Simulation summary

When Cd4Mg3S2Se5 in R3m is calculated with AM05, the heat of formation is -0.86 eV/atom.